DFT results

Compound & Space group & System & Functional & Remark & Surface energy σ [J m⁻²] & experimental value \\
\hline
orthorhombic Sn$_{4}$Cu(110) surface & Ccce & 8.3 Å film & PET-MAD-S 1.6 (machine-learned potential) & doubtful & 0.51 & - \\
trigonal Mg$_{2}$SSe(11$\bar{2}$0) surface & P3m1 & 8.3 Å film & r2SCAN+D3(BJ) & doubtful: it includes the strain energy of another functional's geometry & 0.65 & - \\
ordered Ba$_2$Hg$_{0.5}$Cd$_{0.5}$Sn & R$\bar{3}$m, No. 166 & (10$\bar{1}$0) slab, 3.5 Å thick & PET-MAD-S 1.6 (machine-learned potential) & - & 0.50 & - \\
3C-silver(001) surface & - & 8.1 Å film & PBE & - & 0.80 & Ag (Fm-3m): mean surface energy 1.14 J/m² (crystal-vapour) \\
C11b molybdenum digermanide(001) surface & - & 8.2 Å film & PET-OMAD-S (machine-learned potential) & - & 1.63 & - \\
rhombohedral Zn$_{2}$HgMg$_{2}$Te$_{5}$(11$\bar{2}$0) surface & R3m & 4.5 Å film & PET-OMat-S (machine-learned potential) & - & 0.18 & - \\
monoclinic calcium bromide chloride(110) surface & P2/m & 3.5 Å film & LDA & doubtful: it includes the strain energy of another functional's geometry & 0.42 & - \\
tetragonal aluminum tantalate(110) surface & I4$_{1}$md & 4.6 Å film & LDA & doubtful: it includes the strain energy of another functional's geometry & 1.42 & - \\
tetragonal Cu$_{2}$BaAs$_{2}$(101) surface & I4/mmm & 11.8 Å film & SevenNet-0 (machine-learned potential) & - & 0.40 & - \\
MoP & P-6m2 & (11-20) surface, 4.8 Å film & PET-MAD-S 1.6 (machine-learned potential) & - & 2.36 & - \\
CoCuAl2 & P4/mmm & (110) surface, 6.1 Å film & PBEsol & doubtful: it includes the strain energy of another functional's geometry & 1.82 & - \\
tetragonal GeSiO$_{4}$(001) surface & P$\bar{4}$2$_{1}$m & 16.7 Å film & PBE & doubtful: it includes the strain energy of another functional's geometry & 2.27 & - \\
CoNi4Al5 & P4/mmm & (110) surface, 6.0 Å film & SevenNet-0 (machine-learned potential) & - & 1.35 & - \\
Al2AsSb & P3m1 & (11-20) surface, 4.2 Å film & PBE & - & 0.44 & - \\
Al2PAs & R3m & (11-20) surface, 9.9 Å film & PBEsol & - & 0.88 & - \\
GaAl2NP2 & I-4m2 & (100) surface, 7.3 Å film & PBE & - & 0.76 & - \\
LiBaGaP2 & I-4m2 & (100) surface, 7.9 Å film & PBE+D3 & doubtful: it includes the strain energy of another functional's geometry & 0.91 & - \\
TaNb5N6 & P-62m & (10-10) surface, 13.3 Å film & MACE-MPA-0 (machine-learned potential) & - & 2.45 & - \\
pyrite-type PtSb2 & Pa-3 & (001) surface, 13.1 Å film & PBE & - & 0.71 & - \\
orthorhombic Al$_{6}$NiCoRu$_{4}$(010) surface & Cmmm & 18.5 Å film & r2SCAN & doubtful: it includes the strain energy of another functional's geometry & 2.40 & - \\
trigonal ZnCdTe$_{2}$(11$\bar{2}$0) surface & P3m1 & 4.4 Å film & SevenNet-0+D3(BJ) (machine-learned potential) & - & 0.30 & - \\
monoclinic InCuF$_{4}$(100) surface & C2/m & 10.3 Å film & PET-MAD-S 1.6 (machine-learned potential) & - & 0.98 & - \\
orthorhombic Nb$_{2}$CN(100) surface & Imm2 & 7.4 Å film & PBEsol & - & 3.06 & - \\
orthorhombic lanthanum nickel carbide(010) surface & Amm2 & 9.1 Å film & r2SCAN & doubtful: it includes the strain energy of another functional's geometry & 1.67 & - \\
face-centered cubic gold(111) surface & - & 9.4 Å film & MS2 & - & 1.04 & Au (Fm-3m): mean surface energy 1.4 J/m² (solid-vapor) \\
L10 AuPd(110) surface & P4/mmm & 12.0 Å film & PBE & doubtful: it includes the strain energy of another functional's geometry & 1.21 & - \\
monoclinic BaSeS(010) surface & Cc & 9.6 Å film & PET-OMat-S (machine-learned potential) & - & 0.48 & - \\
hexagonal GaInO$_{3}$(10$\bar{1}$0) surface & - & 5.8 Å film & SevenNet-l3i5 (machine-learned potential) & - & 0.75 & - \\
tetragonal Ta$_{2}$Se(100) surface & P4/nmm & 8.4 Å film & MACE-MPA-0 (machine-learned potential) & - & 1.56 & - \\
HgZnTe2 & P3m1 & (11-20) surface, 6.8 Å film & SevenNet-l3i5 (machine-learned potential) & - & 0.11 & - \\
monoclinic bismuth disulfide(001) surface & C2/m & 22.0 Å film & PBEsol & doubtful: it includes the strain energy of another functional's geometry & 0.20 & - \\
orthorhombic Pb$_{5}$S$_{4}$Se(100) surface & Immm & 6.4 Å film & PBE & - & 0.51 & - \\